Calculated properties

DFT (PBE) gives a sheet of WMoO6 (+1.5% biaxial strain in its plane) (remark: doubtful) an ionization potential (IP) of 8.22 eV.
DFT (PBEsol) predicts that a two-dimensional crystal of SnSiS2Se2 (with the lattice vectors of SnGeS2Se2) (remark: doubtful) has an ionization potential (IP) of 6.28 eV.
HSE06 hybrid DFT predicts that a two-dimensional crystal of In3GaTe2Se2 (uniaxial strain εyy = +2%, y in-plane and ⊥ shortest lattice vector) has an ionization potential (IP) of 6.07 eV.
PBE+D3 gives a sheet of H2ZnO2 (+1% biaxial strain in its plane) an ionization potential (IP) of 4.15 eV.
HSE06 hybrid DFT predicts that a two-dimensional crystal of TiPt2S2Se4 (remark: doubtful) has an ionization potential (IP) of 6.07 eV.
r2SCAN meta-GGA gives a sheet of AlCl3 (+1% biaxial strain in its plane) an ionization potential (IP) of 8.35 eV.
r2SCAN+D3(BJ) gives a two-dimensional crystal of WSeTe (remark: doubtful) an ionization potential (IP) of 5.49 eV.
HSE06 hybrid DFT gives a sheet of BiI3 an ionization potential (IP) of 7.21 eV.
DFT (PBEsol) gives a two-dimensional crystal of Ge4S5Se3 (with the lattice vectors of Sn4S5Se3) (remark: doubtful) an ionization potential (IP) of 6.33 eV.
LAK gives a sheet of InSe an ionization potential (IP) of 6.18 eV.
HSE06@PBE predicts that a two-dimensional crystal of molybdenum(III) chloride (in-plane εxx = εyy = +1.2%) has an ionization potential (IP) of 5.89 eV.
DFT (PBE) predicts that a sheet of InTe (+1% biaxial strain in its plane) has an ionization potential (IP) of 5.38 eV.